DFT results

SevenNet-0 (machine-learned potential) predicts that hexagonal Fe2CoPt [#187] has a C44 of 50.69 GPa, a Poisson's ratio (Voigt–Reuss–Hill average) of 0.428, a polycrystalline longitudinal sound velocity of 5.309 km/s, a vt (polycrystal) of 1.883 km/s and a Debye temperature (elastic) of 267.8 K. PBEsol predicts that a nanosheet of germanium monoselenide (in-plane εxx = εyy = +1%) has a computed bandgap of 0.95 eV. PBE predicts that CuWMoAl [F-43m] has a density ρ of 10.32 g/cc, an average nearest-neighbour interatomic distance of 2.685 Å, a cell length a of 6.200 Å and a mean distance d_avg of the 8 nearest atoms from the Cu site of 2.685 Å. BLYP+D3(BJ) predicts that α-magnesium dichloride [#166] (under 4 GPa pressure) has a computed Eg^dir of 5.888 eV. In experiments on MgCl2 (R-3m) at ambient pressure, the band gap is 9.2 eV.